Calculated properties

compound & symmetry & system & method & remark & result \\
\hline
low-density amorphous InGaZnO$_4$ (4.75 g/cm³) & - & O vacancy (charge +1; the missing O was bonded to 3 In; nearest metals In at 2.2 Å, In at 2.3 Å, In at 3.0 Å, Zn at 3.2 Å and In at 3.7 Å) & r²SCAN & not checked against measurements; a learned potential made the glass; this form is never the stable one in HSE06 & overall ESR hyperfine broadening from In, Ga and H nuclei (standard deviation σ) 259.7 mT; residual In, Ga and H hyperfine-induced ESR width without the dominant nucleus (SD of the full spectrum about its centre) 161.4 mT; normalized participation ratio of the spin density (~170-atom cell) 0.077 \\
gaseous TiHCl2⁻ & - & triplet, anion of: dichlorohydridotitanium & B2GP-PLYP-D3(BJ)//ωB97X-D3(BJ) & the singlet is spin-contaminated, so the true gap is probably about twice this & triplet-to-singlet electronic energy change 0.31 eV \\
the gas-phase ion-pair formation e⁻ + HfHF → HfH⁺ + F⁻ + e⁻ & - & - & B2GP-PLYP-D3(BJ)//ωB97X-D3(BJ) & not checked against measurements & thermodynamic energy threshold E$_{thr}$ at 0 K 10.16 eV \\
the gas-phase dissociative ionization e⁻ + BH(PH3) → BH⁺ + PH3 + 2 e⁻ & - & - & CCSD(T)//ωB97X-D3(BJ) & not checked against measurements & thermodynamic energy threshold E$_{thr}$ at 0 K 10.45 eV \\
initially bare anatase TiO2(101), after adsorbing 3.4 HF per nm² & - & 1.16 nm² cell & r²SCAN+rVV10 & a rebuilt layer, which a real surface needn't reach; from a provisional projection & initial mean ICOHP of intact O–Ti backbonds, surface O later bonded to 1 added H -5.92 eV; mean ICOHP of remaining oxygen–titanium back bonds after the modification at surface O attached to 1 added H -3.72 eV \\
rock-salt ScP & - & r2SCAN-relaxed structure & r²SCAN + Boltzmann transport with a constant mean free path & not checked against measurements & orbital MR (B ⊥ I, Bλ = 100 T nm, three-axis average) 1.3 %; orbital MR (B ⊥ I, Bλ = 1000 T nm, three-axis average) 72 %; ordinary (orbital) longitudinal magnetoresistance averaged over three axes at a field–mean-free-path product of 100 T nm 0.092 %; ordinary (orbital) longitudinal magnetoresistance averaged over three axes at a field–mean-free-path product of 1000 T nm 1.5 % \\
baddeleyite-type HfO$_2$ & - & substitutional Co impurity at the Hf site, charge -1, spin 2, about C1 symmetry, nucleus: Co with 5 O at 1.92 to 2.26 Å, part of the defect and with the most spin & r²SCAN on HSE06 geometries & not checked against measurements; the sign means little, as η is near 1 & ⁵⁹Co nuclear quadrupole coupling constant 156 MHz \\
Ga-doped ZnO (P63mc, 2.08% of Zn sites substituted, 8.8×10²⁰ cm⁻³) & - & periodic dopants in charge state q = 0, undoped lattice parameters from r2SCAN, w/o SOC & TASK on r²SCAN geometries & not checked against measurements & electron Fermi energy (E$_F$ − E$_c$) with the donors replaced by host atoms and their electrons compensated by jellium 0.987 eV \\
Ti & P6$_3$/mmc & interstitial C (C$_\text{i}$) diffusion & PBEsol on rescaled r²SCAN geometries & the same calculation in r2SCAN missed its lab check on diffusivities & migration energy for three-dimensional diffusion excluding zero-point energy 1.95 eV; activation energy for three-dimensional migration including r2SCAN zero-point energy 1.91 eV \\
Sr–Pt pair (neutral atoms, isolated) & - & classical trajectories on the repulsive branch of the lowest potential curve found, at the stated c.m. energy & scalar-relativistic ωB97M-V & not checked against measurements & momentum-transport cross section for collisions at 100 eV 4.99 Å²; momentum-transport cross section for collisions at 300 eV 3.32 Å²; momentum-transport cross section for collisions at 1000 eV 1.93 Å²; momentum-transport cross section for collisions at 3000 eV 1.07 Å² \\
CH$_2$CHOH on Pt(111) & - & - & detailed balance with unit sticking on optB88-vdW//rev-vdW-DF2 & the same calculation in rev-vdW-DF2 missed its lab check on binding energies & lg(k$_{des}$/s⁻¹) at T = 200 °C 2.3; lg(k$_{des}$/s⁻¹) at T = 300 °C 4.9; lg(k$_{des}$/s⁻¹) at T = 400 °C 6.7 \\
gas-phase reaction ZnH2 + NH3 → ZnH(NH2) + H2 & - & - & r²SCAN-D4//PBE0-D3(BJ) & not checked against measurements; the barrier from the reactants' complex may be much higher & ΔH^‡ at 298 K for one step, referenced to isolated reactants 82.7 kJ/mol \\
gas-phase reaction Mo(PF3)5 → Mo(PF3)4 + PF3 & - & - & ωB97M-V//PBE0-D3(BJ) & this method missed its lab check & BDE_298 157.7 kJ/mol; Δ$_r$G (298 K, 1 bar) 110 kJ/mol; Δ$_r$G (500 K, 1 bar) 76 kJ/mol; Δ$_r$G (700 K, 1 bar) 42 kJ/mol \\
Ga$_2$O$_3$ with an amorphous structure & - & O atom (bonded to 4 Ga; 3.70 Å from the defect) at interstitial H (charge +1; as a hydroxyl; nearest metals Ga at 2.4 Å, Ga at 2.6 Å, Ga at 2.6 Å, Ga at 3.1 Å and Ga at 3.4 Å) & r²SCAN & such values missed their lab check; a learned potential made the glass; includes a lasting rearrangement of the glass & ¹⁷O quadrupolar coupling constant C_Q -0.71 MHz; quadrupole asymmetry parameter η 0.08 \\
Co–Nb pair (neutral atoms, isolated) & - & lowest state found, E(AB) − E(A) − E(B) & scalar-relativistic LDA & not checked against measurements & energy relative to the separated atoms at R = 0.25 Å 11183.9 eV; energy relative to the separated atoms at R = 0.3 Å 7244.8 eV; energy relative to the separated atoms at R = 0.35 Å 4830.5 eV; energy relative to the separated atoms at R = 0.4 Å 3363.6 eV; energy relative to the separated atoms at R = 0.45 Å 2399.0 eV; energy relative to the separated atoms at R = 0.5 Å 1748.4 eV \\
clean (110)-oriented RuAl surface & - & surface Ru atom (bonded to 6 Al and 4 Ru, and to I of the adsorbate; level with the adsorbate-free surface's top heavy atom; one of 6 alike) beside reacted TiI4 (split into I3Ti (on Al and Ru) and I (on Al and Ru)), coverage 1.00 × 10¹⁴ cm⁻² & PBEsol ΔSCF on r²SCAN+rVV10 geometries & its lab check passed, but had no case like this; other products may be lower & Ru 3d5/2 CLS relative to the substrate component -0.10 eV \\
rock-salt Al$_{0.67}$Sc$_{0.33}$N with 6.25% Ge substitution and 2.08% compensating cation vacancies (both per cation site) & - & zero external stress, random alloy modelled by one Al$_{28}$Sc$_{16}$Ge$_3$N$_{48}$ SQS & HSE06 on r²SCAN+rVV10 geometries & not checked against measurements & valence-band maximum relative to that of the wurtzite phase, aligned at the anions 0.31 eV; conduction-band offset relative to the wurtzite phase, aligned at the anions -0.92 eV \\
w-Zn$_{0.67}$Mg$_{0.33}$O with Na at 4.17% of the metal sites and charge-balancing vacancies at 2.08% of the O sites & - & zero stress, one Zn$_{30}$Mg$_{16}$Na$_2$O$_{47}$ special quasirandom structure (SQS), single-domain & LDA & not checked against measurements & stress-form piezoelectric constant (e33) 1.54 C/m²; stress-form piezoelectric constant (e31) -0.61 C/m²; stress-form piezoelectric constant (e15) -0.47 C/m²; substrate-clamped piezoelectric coefficient (e$_{31}$,f) -1.51 C/m² \\
amorphous Si3N4 with 4.3 NH2 and 4.3 NH per nm² & - & reaction [C5H9O2]* + HfCl4 → Cl* + [C5H9O2]HfCl3 at a full inhibitor layer of pivalic acid (bound by tBuCOOH + NH2* → C5H9O2* + NH3; 3.4 per nm²), less one molecule per cell,, 1.16 nm² cell, gas at 10 Pa & transition-state theory on r²SCAN+rVV10 & not checked against measurements; an unconfirmed saddle; its edge-sharing tetrahedra may be unusually reactive; one patch of a glass that a learned potential made; the slab has a lower form; with estimated vibrations & log10(ν / s⁻¹) of the reaction out of the adsorbed state at 250 °C 13.1; log10(k/s⁻¹) from the adsorbed state at 250 °C -6.0 \\
dissociation of adsorbed CH$_3$CHNCH$_3$ into adsorbed CH$_3$CNCH$_3$ and adsorbed H on the Ru/Si-terminated (110) surface of CsCl-type RuSi & - & - & RPBE//rev-vdW-DF2 & not checked against measurements & reaction energy relative to isolated adsorbed species, without coadsorbate interactions 0.14 eV \\
MgO & Fm$\bar{3}$m & substitutional Cl impurity at the O site, 1×10²⁰ cm⁻³ of defects in the +1 charge state, neglecting phonon-carrier scattering & PBEsol (partly with r²SCAN force constants) + T-matrix and Boltzmann transport & the same calculation in r2SCAN missed its lab check on dopants that give free carriers; the defect's scattering is probably a little low & k$_L$ (T = 300 K, boundary scattering length 20 nm) 16.4 W/(m·K); k$_L$ (T = 300 K, boundary scattering length 100 nm) 25.8 W/(m·K); k$_L$ (T = 300 K, boundary scattering length 1000 nm) 34.9 W/(m·K) \\
gas-phase reaction AlMe2Br → AlMe2 + Br & - & - & ωB97M-V//PBE0-D3(BJ) & not checked against measurements & BDE_298 443.9 kJ/mol; Δ$_r$G (298 K, 1 bar) 407 kJ/mol; Δ$_r$G (500 K, 1 bar) 381 kJ/mol; Δ$_r$G (700 K, 1 bar) 355 kJ/mol \\
gas-phase reaction NH3 + Si(OH)3(Si(OH)3) → SiH(OH)3 + Si(OH)3(NH2) & - & second reactant: a molecular model of an oxygen vacancy, which is an Si-Si bond; surface modeled: silica & CCSD(T)//ωB97X-D3(BJ) & not checked against measurements; another of the model's groups binds in the highest saddle, which may lie too low; one step's saddle wasn't found in DFT & enthalpy change at 298 K from the separated reactants to the singlet activated complex of step 1 of 2 87.7 kJ/mol \\
surface-hydroxylated α-Al$_2$O$_3$(0001) with bridge-bonded OH at an areal density of 15.3 nm⁻² & - & band of the Al-O stretch of OH bonded to two Al (mixed with the motion of the slab's own bonds; one mode per cell) at the reacting site before the step O-HfCl3* + H2O → O-HfCl2(OH)* + HCl (earlier: HfCl4 binds at O-H and loses Cl as HCl), in-plane cell area of 1.4 nm² & GGA-PBEsol & - & ⟨d⟩ of the stretching bonds 1.812 Å \\